Calculated properties

- trigonal Y₂Hg₉Ge₄F₂₄ in No. 147: r²SCAN+D4, from the optical spectrum Drude plasma frequency 2.60 eV
- rhombohedral Ti₄N₃ in No. 166: DFT-r2SCAN magnetic moment per atom 0.00 Bohr magnetons per atom
- monoclinic TiNbO₄ in No. 4: r²SCAN+U computed band gap 0.38 eV
- cubic Os₂TiSn in No. 225, temperature: 300: Boltzmann equation in PET-MAD, on a structure that the potential relaxed and DFT didn't off-diagonal share of the lattice thermal conductivity at room temperature in an MLIP-based BTE calculation 0.49 %, four-phonon scattering rate normalized to the total rate for heat-carrying phonons at room temperature (BTE with MLP force constants) 4.8 %, Λ_50 at room temperature (phonon BTE, MLIP) 47.9 nm, phonon thermal conductivity along a at room temperature from the BTE with MLIP force constants 25.90 W/(m K), lattice thermal conductivity along the b axis at room temperature from the Boltzmann transport equation with a machine-learning potential 25.90 W/(m K), lattice thermal conductivity along the c axis at room temperature (BTE, MLIP) 25.90 W/(m K)